Computed values

crystal; symmetry; case; method; result
Co2Ag; P-3m1; (10-10) surface, 6.8 Å film; PBEsol+SOC; work function 4.81 eV
PtScZn; P31m, no. 157; neutral C at an interstitial site (C_i), 27 atoms/cell; HSE06; density of states within about 0.4 eV of the Fermi level 0.472 states/eV per atom